Computed values

| crystal | symmetry | system | theory | remark | result |
|---|---|---|---|---|---|
| CHCHCHC* → CHCHC* + CH* on Ru(0001) | - | - | harmonic transition-state theory on optB88-vdW//rev-vdW-DF2 | the same calculation in rev-vdW-DF2 missed its lab check on barriers | log10 of the forward rate constant in s⁻¹ at 200 °C 4.3; log10 of the forward rate constant in s⁻¹ at 300 °C 5.8; log10 of the forward rate constant in s⁻¹ at 400 °C 6.9; log10 k_b (s⁻¹ per site, unit coverages) at 300 °C 4.9 |
| polar orthorhombic (Pca21) ZrO2 with Bi on 18.8% of the cation sites and compensating vacancies on 4.69% of the O sites | - | stress-free, one quasi-random Zr26Bi6O61 cell | PBEsol | a more distorted form of the stress-free polar phase is lower | mean static dielectric constant at fixed strain 32.0; ε_11^S (static, a = long axis) 26.8; ε_22^S (static) 32.6; static dielectric constant parallel to the polarization axis c at constant strain 36.5 |
| Ni(NO)* → Ni* + NO* on the Al/Ni-terminated (110) surface of NiAl | - | - | r2SCAN+rVV10//rev-vdW-DF2 | the same calculation in rev-vdW-DF2 missed its lab check; an earlier saddle may be higher | E_TS − E_IS, with the adsorbed reactant as initial state 0.73 eV |
| gaseous WClBr⁺ | - | cation of: bromochlorotungsten | ωB97M-V//ωB97X-D3(BJ) | - | ground-state multiplicity 4 |
| InGaZnO4 (amorphous, low density, 5.53 g/cm³) | - | In atom (bonded to 6 O at 2.07 to 2.49 Å), quenched structure 2, no defects | r2SCAN with semicore states | such values missed their lab check, which had only other elements; a learned potential made the glass | nuclear quadrupole interaction constant C_Q(¹¹⁵In) -212 MHz |
| H-terminated Si(110) (apart from the reaction site) | - | band of the Ge-Si stretch of SiH2 bonded to Cl and Ge (mixed with the motion of the slab's own bonds; one mode per cell) at the reacting site before the step SiH2Cl* → SiH* + HCl(g) (at two bonded surface atoms (Ge-SiH2Cl and Ge-H)), supercell cross-section 1.3 nm² | r2SCAN+rVV10 | - | mean length of the bonds involved in the stretch 2.390 Å; bond-parallel Cartesian force constant k_∥ between the two bonded atoms 8.1 eV/Å² |
| nonpolar o-phase (Pbcn) HfO2 (111) film with 5 layers of metal ions and vacuum on both sides | - | top and bottom surfaces each with 4 H2O added per 48 Å², Miller indices of the 4.9 × 5.7 × 5.2 Å cell | LDA on r2SCAN+rVV10 geometries | the same calculation in r2SCAN+rVV10 missed its lab check | surface energy per unit area (mean of both faces, relative to the crystal and free H2O at 0 K) -0.72 J/m2; adsorption energy per H2O relative to the bare film (negative if favorable) -1.718 eV |
| CaAu4Cd2 | No. 139 | crystal structure from r2SCAN | r2SCAN + spin-orbit coupling | - | specific Sharvin conductance, (001) plane 0.406 ×10¹⁵ S/m²; specific Sharvin conductance, (100) plane 0.457 ×10¹⁵ S/m²; specific Sharvin conductance, (110) plane 0.451 ×10¹⁵ S/m²; specific Sharvin conductance, (101) plane 0.426 ×10¹⁵ S/m²; specific Sharvin conductance, (111) plane 0.436 ×10¹⁵ S/m² |
| pseudomorphic Re on Rh(111) | - | - | r2SCAN+rVV10 | - | epitaxial strain vs. relaxed hcp (0001) of the film material (tension > 0) -2.6 % |
| amorphous Al2O3 with 7.2×10¹⁴ OH/cm² | - | MoCl5 adsorbed on a full inhibitor layer of 1,2,4-triazole (bound by triazole + OH* → C2H2N3* + H2O; 2.7 per nm²), less one molecule per cell,, simulation cell cross-section 1.11 nm² | transition-state theory on rev-vdW-DF2//r2SCAN+rVV10 | not checked against measurements; one patch of a glass that a learned potential made; the slab has a lower form; with estimated vibrations | Arrhenius parameter E_a of molecular desorption at 400 °C 1.55 eV; log10(k_des/s⁻¹) for molecular desorption at 250 °C 3.2; log10(k_des/s⁻¹) for molecular desorption at 400 °C 6.5; log10(k_des/s⁻¹) for molecular desorption at 550 °C 8.6 |
| SiHCl3 + HI → SiHCl2I + HCl (gas-phase protonolysis) | - | - | ωB97X-D3(BJ) | - | reacting Si-Cl bond length in reactant 1 2.03 Å; Mayer bond order of the reacting Si-Cl bond in the first reactant 1.22; Hirshfeld charge of Si in the first reactant 0.35 e; r(H-I) for the reacting bond of reactant 2 1.61 Å; Mayer bond order (MBO) of the reactive H–I bond in the second reactant 0.99 |
| single Fe atom adsorbed on Ni(111) | - | - | RPBE | the same calculation in r2SCAN+rVV10 missed its lab check on barriers | hopping barrier along the easiest diffusion direction 0.091 eV |
| CHCC adsorbed on Si-terminated NiSi2(111) | - | - | optB88-vdW//rev-vdW-DF2 | the same calculation in rev-vdW-DF2 missed its lab check | formation energy relative to CH4(g) and H2(g) 5.31 eV |
| Ge | - | substitutional S, spin-polarized, total moment 1 μB at charge state +1 and 0 μB at charge state 0 | HSE06 | it has rearranged away from the named sites; from an extrapolated curve; such values missed their lab check | relaxation energy in charge state +1, from the equilibrium geometry of charge state 0 0.64 eV |
| Mo | No. 229 | randomly located boron interstitial defects (B_i), 12.0 defects per 100 lattice sites | LDA on PBEsol geometries | - | DOS at E_F 0.68 states/(eV atom) |
| dissociation of adsorbed CH3NCH2 into adsorbed CH3NCH and H on the Si/Ti-terminated Ti5Si3(0001) surface | - | - | optB88-vdW//rev-vdW-DF2 | not checked against measurements; the program warned about an electronic state | ΔE_rxn (species adsorbed separately) -1.52 eV |